Calculations on LiBeP in P4/nmm, no. 129 with r2SCAN+SOC yield a spin-orbit-induced spin splitting in the valence band of 0.00 meV, a valence-band linear Rashba/Dresselhaus spin-splitting coefficient of 0.00 eV Å, a magnitude of the conduction-band spin splitting of 0.00 meV and a SOC-induced spin-splitting parameter α (conduction band) of 0.00 eV Å. With r2SCAN+rVV10, we obtain for Ba₅AlAt₅ in C2/m, no. 12 a volume of 50.2 Å³/atom. With r2SCAN+rVV10 shifted to the HSE06 gap, we obtain for GdBiI₆ in C2, no. 5 a threshold energy for direct absorption of 1 per micrometer of 3.71 eV, a calculated optical absorption onset relative to E_g of 0.25 eV, a threshold energy for direct absorption of 10 per micrometer of 4.24 eV, an α_dir(589 nm) of 0.00 per μm and a photovoltaic efficiency limit of a 0.5 μm film from direct optical transitions of 0.5 %. Calculations on Rb₂W₂O₃(O₂)₄·3H₂O in P1̄, no. 2 with r2SCAN+SOC yield a spin-orbit-induced spin splitting in the valence band of 0.00 meV, a valence-band linear Rashba/Dresselhaus spin-splitting coefficient of 0.00 eV Å, a magnitude of the conduction-band spin splitting of 0.00 meV and a SOC-induced spin-splitting parameter α (conduction band) of 0.00 eV Å. With r2SCAN+rVV10, we obtain for YSbTe in I4/mmm (remark: metallic, and in good metals electrons carry most of the heat) a ratio of bulk to shear moduli (K/G) of 1.72, a longitudinal acoustic velocity of 4.22 km s⁻¹, a sound velocity v_T (shear mode) of 2.42 km s⁻¹, a Debye sound velocity v_D of 2.68 km s⁻¹, a T_Debye of 263 K and a minimum lattice thermal conductivity of 0.55 W/(m K). With r2SCAN+U, we obtain for BiCuIrO₅ in P1̄, no. 2 a ΔE_f of -1.03 eV/atom. Calculations on C₁₅H₁₀Br₂ClHgN₃O in P1̄, no. 2 with r2SCAN+rVV10 yield a ΔE_f of -0.10 eV/atom. With r2SCAN shifted to the HSE06 gap, we obtain for Ba7Cu3H17 in P31c a RI at 589 nm (polarization ⊥ c) of 2.22 and a RI at 589 nm (along c) of 2.21. With r2SCAN, we obtain for Fe₂Pd₆B in Fm3̄m, no. 225 a principal EFG component V_zz at the Fe site of 9.40 ×10²¹ V/m², an EFG asymmetry parameter η at the Fe site of 0.00, a principal EFG component V_zz at the Pd site of -2.51 ×10²¹ V/m², an EFG asymmetry parameter η at the Pd site of 0.31, a size of the Pd NMR quadrupolar coupling C_Q of 40.0 MHz and a highest zero-field quadrupole resonance frequency of the Pd nuclei of 11.8 MHz. With r2SCAN+rVV10, we obtain for La₃MgO in Pmmm, no. 47 a real permittivity ε′ at 633 nm of -9.2 and an ε_2 at 633 nm of 16. Calculations on Hg2ReO5 in P-1 with r2SCAN+rVV10 yield a Re–O nearest-neighbor distance of 1.72 angstrom and a Hg–O nearest-neighbor distance of 2.03 angstrom. Calculations on MnPtSi in P-6m2 with r2SCAN yield a volume-normalized absorption cross section of a small nanosphere in water (400–700 nm) of 14 μm²/μm³ and a volume-normalized absorption cross section of a small nanosphere in water (700–1350 nm) of 7.7 μm²/μm³. Calculations on Ca₂Cu₂Zn in C2/c, no. 15 with r2SCAN yield a calculated band gap E_g of 0.00 eV. Calculations on Li₄BiScO₆ in C2, no. 5 with r2SCAN yield a density of states effective mass for electrons of 0.76 m₀, a N_C (300 K) of 1.7e+19 cm⁻³, an E_CB2 − E_CB1 of 3.35 eV, a m_h of 2.6 m₀, an effective hole mass for density of states calculations of 4.6 m₀ and a N_v at 300 K of 2.5e+20 cm⁻³. With r2SCAN+rVV10, we obtain for La2SiTe in R-3m a Bader volume averaged over La sites of 24.3 Å³, a Bader volume averaged over Si sites of 37.7 Å³ and a Bader volume averaged over Te sites of 43.4 Å³. Calculations on ScAlF₆ in R3̄, no. 148 with r2SCAN yield an elastic tensor component C11 of 67.3 GPa, an elastic tensor component C12 of -35.6 GPa, an elastic tensor component C13 of 18.1 GPa, an elastic tensor component C33 of 104 GPa, an elastic tensor component C44 of 52.3 GPa and an elastic tensor component C14 of -25.4 GPa. With r2SCAN, we obtain for LaCr₂Si₂C in P4/mmm, no. 123 a reflectance (λ = 450 nm) of 46 %, a reflectance (λ = 550 nm) of 48 %, a reflectance (λ = 633 nm) of 47 % and a reflectance (λ = 650 nm) of 47 %. With r2SCAN, we obtain for Au₃SnP₇ in P2₁/m, no. 11 an elastic tensor component C11 of 171 GPa, an elastic tensor component C12 of 61.9 GPa, an elastic tensor component C13 of 48.6 GPa, an elastic tensor component C22 of 158 GPa, an elastic tensor component C23 of 42.2 GPa and an elastic tensor component C33 of 216 GPa. Calculations on Pd₃Te₂ in Cmcm, no. 63 with r2SCAN yield a bandwidth of hyperbolic dispersion of 0.00 eV and an avg. Im ε_inter for λ from 800 to 2500 nm of 39. Calculations on CaGeF₄ in Amm2, no. 38 with r2SCAN shifted to the HSE06 gap yield a refractive index along the a axis at 589 nm of 1.68, a refractive index n along [010] at λ = 589 nm of 1.68 and a RI at 589 nm (along c) of 1.65. Calculations on Ti₆CuZn in P4/mmm, no. 123 with r2SCAN yield a principal EFG component V_zz at the Cu site of -0.46 ×10²¹ V/m², an EFG asymmetry parameter η at the Cu site of 0.44, a size of the Cu NMR quadrupolar coupling C_Q of 2.44 MHz, a highest zero-field quadrupole resonance frequency of the Cu nuclei of 1.26 MHz, a principal EFG component V_zz at the Zn site of 0.11 ×10²¹ V/m² and an EFG asymmetry parameter η at the Zn site of 0.26. Calculations on ZrPd₇Sb₂ in I4/mmm, no. 139 with r2SCAN yield an imaginary part of the interband dielectric function at 3 eV of 12 and an imaginary part of the interband dielectric function at 5 eV of 7.2. Calculations on Ca₃BiTe in Cmce, no. 64 with r2SCAN+rVV10 yield a ratio of bulk to shear moduli (K/G) of 1.48, a longitudinal acoustic velocity of 3.84 km s⁻¹, a sound velocity v_T (shear mode) of 2.29 km s⁻¹, a Debye sound velocity v_D of 2.54 km s⁻¹, a T_Debye of 237 K and a minimum lattice thermal conductivity of 0.46 W/(m K). Calculations on ZrRh₄Zn₂In in P4/mmm, no. 123 with r2SCAN yield a Bader volume averaged over Zr sites of 12.0 Å³, a Bader volume averaged over Rh sites of 17.8 Å³, a Bader volume averaged over Zn sites of 11.7 Å³ and a Bader volume averaged over In sites of 14.2 Å³.